Computed values

[r²SCAN molecular dynamics] pristine W(110) after an uptake of 14.2 H atoms nm⁻², recoil ejection of H from the surface, kick along the outward normal to the H atom, which has 3 H-W bonds to the surface and is outermost, 0.85 nm² cell at 0 K, one trajectory after a recoil of 3.294 eV: maximum restoring force F_max on H = 2.11 eV/Å, upward shift of the hydrogen atom where the force is largest = 0.89 Å, ejection angle from the surface normal as the H clears the surface = 34 deg, lateral kinetic energy of the H atom as it clears the surface = 0.07 eV, E_k(slab) when the H gets clear of the surface = 0.01 eV, largest displacement of any substrate atom when the hydrogen atom breaks free of the surface = 0.04 Å
[r²SCAN molecular dynamics] clean Si(100)-p(2×2) buckled-dimer surface after addition of 6.8 HCl per nm², recoil ejection of H from the surface, kick along the outward normal to the H atom, which has 1 H-Si bond to the surface and lies 1.87 Å below the highest atom, 1.18 nm² cell at 0 K, one trajectory after a recoil of 3.861 eV: maximum restoring force F_max on H = 3.27 eV/Å, upward shift of the hydrogen atom where the force is largest = 0.62 Å, ejection angle from the surface normal as the H clears the surface = 57 deg, lateral kinetic energy of the H atom as it clears the surface = 0.25 eV, E_k(slab) when the H gets clear of the surface = 0.03 eV, largest displacement of any substrate atom when the hydrogen atom breaks free of the surface = 0.11 Å
[r²SCAN molecular dynamics] clean Ge(100)-p(2×2) buckled-dimer surface after addition of 4.7 HCl per nm², recoil ejection of H from the surface, kick along the outward normal to the H atom, which has 1 H-Ge bond to the surface and lies 0.50 Å below the highest atom, 1.28 nm² cell at 0 K, one trajectory after a recoil of 3.377 eV: maximum restoring force F_max on H = 2.99 eV/Å, upward shift of the hydrogen atom where the force is largest = 0.53 Å, ejection angle from the surface normal as the H clears the surface = 21 deg, lateral kinetic energy of the H atom as it clears the surface = 0.02 eV, E_k(slab) when the H gets clear of the surface = 0.04 eV, largest displacement of any substrate atom when the hydrogen atom breaks free of the surface = 0.14 Å